rhombohedral Sn₂Li₂Se₃ (R3̄m), temperature: 600, bands: hse06, carriers: electrons, doping: 19 by strained cells' stresses (r2SCAN+rVV10) → longitudinal elastic constant supplied to AMSET 83 GPa
Au2InGaO4 (P-3m1) by strained cells' stresses (r2SCAN) → longitudinal elastic constant supplied to AMSET 212 GPa
hexagonal Ba₃Sb₂P (P6̄2m) by strained cells' stresses (r2SCAN) → longitudinal elastic constant supplied to AMSET 54 GPa
orthorhombic sodium germanate (Cmc2₁) by strained cells' stresses (r2SCAN) → longitudinal elastic constant supplied to AMSET 101 GPa
monoclinic Mg₅CaO₆ (C2/m), temperature: 900, bands: hse06, carriers: electrons, doping: 19 by strained cells' stresses (r2SCAN) → longitudinal elastic constant supplied to AMSET 307 GPa
rhombohedral antimony telluride by strained cells' stresses (r2SCAN+D4) → longitudinal elastic constant supplied to AMSET 53 GPa
ZrGeTe4 (Cmc21) by strained cells' stresses (r2SCAN+rVV10) → longitudinal elastic constant supplied to AMSET 55 GPa
monoclinic SnBaI₄ (P2/c) by strained cells' stresses (r2SCAN) → longitudinal elastic constant supplied to AMSET 28 GPa
tetragonal ordered Mg₀.₂Cd₀.₈S (I4̄) by strained cells' stresses (r2SCAN+rVV10) → longitudinal elastic constant supplied to AMSET 85 GPa
triclinic ordered CuIn₀.₅Al₀.₅Se₀.₅S₁.₅ (P1) by strained cells' stresses (r2SCAN) → longitudinal elastic constant supplied to AMSET 117 GPa
Li2MgGeO4 (Pc) by strained cells' stresses (r2SCAN) → longitudinal elastic constant supplied to AMSET 147 GPa
gallium antimonide by strained cells' stresses (r2SCAN+rVV10) → longitudinal elastic constant supplied to AMSET 103 GPa
arsenopyrite-type FeSbS by strained cells' stresses (r2SCAN+rVV10) → longitudinal elastic constant supplied to AMSET 278 GPa
tetragonal SnGa₄Sb₂Te (I4̄2m) by strained cells' stresses (r2SCAN) → longitudinal elastic constant supplied to AMSET 89 GPa
rhombohedral GaCdPS (R3m) by strained cells' stresses (r2SCAN+rVV10) → longitudinal elastic constant supplied to AMSET 120 GPa
orthorhombic ordered SnSe₀.₅S₀.₅ (Pmc2₁) by strained cells' stresses (r2SCAN+rVV10) → longitudinal elastic constant supplied to AMSET 59 GPa
RbSn3As3 (Pnma) by strained cells' stresses (r2SCAN+rVV10) → longitudinal elastic constant supplied to AMSET 47 GPa
triclinic In₄La₄O₁₁ (P1) by strained cells' stresses (r2SCAN) → longitudinal elastic constant supplied to AMSET 195 GPa
tetragonal ordered GaSb₀.₅P₀.₅ (I4̄2d), temperature: 300, bands: hse06, carriers: electrons, doping: 19 by strained cells' stresses (r2SCAN) → longitudinal elastic constant supplied to AMSET 128 GPa
rhombohedral YTlTe₂ (R3̄m), temperature: 900, carriers: electrons, doping: 19 by strained cells' stresses (r2SCAN+rVV10) → longitudinal elastic constant supplied to AMSET 65 GPa
CIPS (CIPS) (Cc) by strained cells' stresses (r2SCAN+rVV10) → longitudinal elastic constant supplied to AMSET 62 GPa
monoclinic Rb₂SiS₃ (C2/m) by strained cells' stresses (r2SCAN) → longitudinal elastic constant supplied to AMSET 29 GPa
tetragonal Ga₃CuAs₂Te₂ (P4̄m2) by strained cells' stresses (r2SCAN) → longitudinal elastic constant supplied to AMSET 110 GPa
tetragonal Au₂BaS₂ (I4₁/amd) by strained cells' stresses (r2SCAN+rVV10) → longitudinal elastic constant supplied to AMSET 57 GPa
Ga4SiSb2Se (I-42m) by strained cells' stresses (r2SCAN+rVV10) → longitudinal elastic constant supplied to AMSET 96 GPa
monoclinic TaCuO₃ (C2/m) by strained cells' stresses (r2SCAN+U) → longitudinal elastic constant supplied to AMSET 104 GPa
rhombohedral Ag₃K₂RbP₂ (R3̄m) by strained cells' stresses (r2SCAN+rVV10) → longitudinal elastic constant supplied to AMSET 51 GPa
orthorhombic InCd₂AgS₄ (Pmn2₁), temperature: 600, bands: hse06, carriers: holes, doping: 19 by strained cells' stresses (r2SCAN+rVV10) → longitudinal elastic constant supplied to AMSET 82 GPa
rhombohedral Nb₃TiO₆ (R3̄) by strained cells' stresses (r2SCAN+U) → longitudinal elastic constant supplied to AMSET 269 GPa
CuCd2GaTe4 (I-42m) by strained cells' stresses (r2SCAN) → longitudinal elastic constant supplied to AMSET 72 GPa
rhombohedral Sn₂Ni₂NbY (R3m) by strained cells' stresses (r2SCAN) → longitudinal elastic constant supplied to AMSET 206 GPa
ilmenite-type VCuO₃ (R3̄), temperature: 900, bands: hse06, carriers: holes, doping: 19 by strained cells' stresses (r2SCAN+U) → longitudinal elastic constant supplied to AMSET 188 GPa